{"compound": "WMoSi4", "system": "thin film exposing the (010) face, about 8 Å thick ({001} on the underlying tetragonal axes), with Al for the outermost Si", "method": "RPBE", "remark": "doubtful", "N(E) within ~0.2 eV of EF [states/eV per atom]": 0.718}
{"compound": "RuCoGeSi", "system": "(100) film, about 14 Å thick (on the ordered crystal's own axes), with Pd for the outermost Ge", "method": "r²SCAN", "N(E) within ~0.2 eV of EF [states/eV per atom]": 0.363, "DOS spin polarization near EF [%]": -8.04, "maximum site-projected spin moment [μB]": 1.661}
{"compound": "MoCo", "system": "thin film exposing the (101) face, about 8 Å thick ({111} on the underlying cubic axes), with Ni for the outermost Co", "method": "r²SCAN+SOC", "N(E) within ~0.2 eV of EF [states/eV per atom]": 0.772}
{"compound": "CaPd2As2", "space_group": "I4/mmm", "method": "WC", "N(E) within ~0.2 eV of EF [states/eV per atom]": 0.381}
{"compound": "HfZrN2", "space_group": "P4/mmm", "system": "(110)-oriented surface, 9.1 Å film", "method": "GGA-PBEsol", "N(E) within ~0.2 eV of EF [states/eV per atom]": 0.412}
{"compound": "HfCoNiSi2", "space_group": "I-4m2", "method": "GGA-PBE", "N(E) within ~0.2 eV of EF [states/eV per atom]": 0.770}
{"compound": "Ru5Rh", "space_group": "C2/m", "system": "(100)-oriented surface, 19.6 Å film", "method": "GGA-PBE", "N(E) within ~0.2 eV of EF [states/eV per atom]": 1.166}
{"compound": "TaWS2Te2", "space_group": "Cm", "system": "nanosheet, 1 layer", "method": "LDA", "N(E) within ~0.2 eV of EF [states/eV per atom]": 0.680}
{"compound": "TaMo3Se8", "space_group": "Cm", "system": "nanosheet, 1 layer", "method": "vdW-DF-C09", "N(E) within ~0.2 eV of EF [states/eV per atom]": 0.388}
{"compound": "Fe2NiNO", "space_group": "I4mm", "system": "(110)-oriented surface, 4.0 Å film", "method": "LDA", "N(E) within ~0.2 eV of EF [states/eV per atom]": 0.907, "DOS spin polarization near EF [%]": -58.27, "maximum site-projected spin moment [μB]": 3.320}
{"compound": "YNi2Ge2", "space_group": "I4/mmm", "system": "(100)-oriented surface, 4.1 Å film", "method": "LDA", "N(E) within ~0.2 eV of EF [states/eV per atom]": 0.657}
{"compound": "Ru2IrCo", "space_group": "I4/mmm", "system": "(100)-oriented surface, 5.6 Å film", "method": "LDA", "N(E) within ~0.2 eV of EF [states/eV per atom]": 1.747}
{"compound": "IrSn4", "space_group": "Ccce", "system": "(001) surface, 12.6 Å film", "method": "rev-vdW-DF2", "N(E) within ~0.2 eV of EF [states/eV per atom]": 0.592}
{"compound": "TiTaSi2", "space_group": "R-3m", "method": "GGA-PBE", "N(E) within ~0.2 eV of EF [states/eV per atom]": 0.614, "mean Fermi velocity ⟨vF⟩ [10⁵ m/s]": 4.007}
{"compound": "Cu3Sn", "space_group": "P63/mmc", "method": "WC", "N(E) within ~0.2 eV of EF [states/eV per atom]": 0.267}
{"compound": "1T-rhodium ditelluride", "space_group": "P-3m1", "system": "(10-10)-oriented surface, 10.2 Å film", "method": "GGA-PBE", "remark": "doubtful", "N(E) within ~0.2 eV of EF [states/eV per atom]": 0.461}